Formula; Space group; Functional; DOS at the Fermi level (SOC included) [per eV per atom]
Sr₂RhPdBi₂; Ibam, #72; r2SCAN+rVV10; 0.71